Calculated properties

In experiments on unstrained TiO2 (anatase, I41/amd), the hole mass is 0.8 m_e (298 K).
Q: What does DFT (r2SCAN) give for TiO2(B) (C2/m) (+4.5% shear strain between [001] and [010]) (remark: doubtful)?
A: The direction-averaged hole mass m_h (harmonic mean) is 3.767 m_0.

Q: What does DFT-PBEsol give for AlSe2 (P1, #1) (remark: doubtful: this method may have relaxed the cell to another structure than the given one)?
A: The G_H is 18.90 GPa and the Hill-averaged Young's modulus is 46.43 GPa.

Q: What does hybrid DFT (HSE06) give for GaB4N3P2 (R3m, #160)?
A: The strong-absorption onset (α = 10 μm⁻¹) is 4.839 eV, the R(589 nm) is 19.73 %, the n at 589 nm is 2.598, the 589 nm extinction coefficient is 0.010, the n at 193 nm is 3.400 and the 193 nm extinction coefficient is 0.997.

Q: What does GFN1-xTB (tight binding) give for NbMo3Se7Te (P3m1, #156) (+2% biaxial (0001) strain at constant perpendicular cell length) (remark: doubtful: the average over energy may be far from the value at the Fermi level itself, and can even change the other way)?
A: The electronic DOS in a window of about ±0.4 eV centered on the Fermi energy is 0.348 states/eV per atom.

Task: estimate the MACE-MPA-0+D3(BJ) (machine-learned potential) result for YAl2CNO (R-3m, #166).
Answer: atomic volume 12.1 Å³/atom

Q: What does DFT-PBEsol give for Os2Sb2TeS (P-1)?
A: The calculated minimum direct band gap is 0.867 eV.

Q: What does PET-OMat-S+D3(BJ) (machine-learned potential) give for HgF (I4/mmm) (at 1.5 GPa)?
A: The lowest optical phonon frequency at Γ (imaginary shown as negative) is 41.58 cm⁻¹.

Task: estimate the r2SCAN+rVV10 result for C6HF2N3O6 (C2).
Answer: direction-averaged hole mass m_h (harmonic mean) 3.413 m_0

Q: What does hybrid DFT (HSE06) give for CaTa7O9 (P4/mmm, #123)?
A: The atomic volume is 12.5 Å³/atom.

Q: What does HSE06+D3 give for C10H12O8 (P-1, #2)?
A: The lattice constant a is 4.973 angstrom, the lattice constant b is 7.238 angstrom, the c-axis lattice parameter is 8.590 angstrom, the calculated density is 1.500 g/cm³, the nearest-neighbor distance averaged over all atoms is 1.167 angstrom and the shortest C–neighbor distance in the first coordination shell is 1.083 angstrom.

Q: What does GAM give for Ta3MoN2 (P3m1)?
A: The electronic DOS in a window of about ±0.4 eV centered on the Fermi energy is 0.539 states/eV per atom.

Q: What does WC give for Nb2MoO8 (Cmm2) (-1.2% uniaxial strain along [010])?
A: The atomic volume is 13.9 Å³/atom.

Q: What does DFT-PBEsol give for ScNi3B2 (P6/mmm, #191)?
A: The calculated density is 6.586 g/cm³, the nearest-neighbor distance averaged over all atoms is 2.186 angstrom, the lattice constant a is 4.786 angstrom, the c-axis lattice parameter is 3.084 angstrom and the avg. NN distance at the Ni site (4 neighbors) is 2.070 angstrom.

Task: estimate the DFT (r2SCAN) result for Lu2BiO2 (I4/mmm, #139) (4 GPa).
Answer: volumetric strain -4.596 %

Q: What does mBJ give for GeCO4 (I-4, #82)?
A: The strong-absorption onset (α = 10 μm⁻¹) is 8.242 eV, the R(589 nm) is 4.851 %, the n at 589 nm is 1.565, the 589 nm extinction coefficient is 0.000, the n at 193 nm is 1.716 and the 193 nm extinction coefficient is 0.000.

Q: What does sX-LDA give for La2CdZnBi2O2 (P-4m2)?
A: The calculated minimum direct band gap is 0.789 eV.